tetragonal Mn$_{6}$SiSnC$_{2}$ (P4/mmm, No. 123), +1.2% equibiaxial strain in (001) by PBEsol → perpendicular strain ε$_{⊥}$ along the (001) normal -0.594 %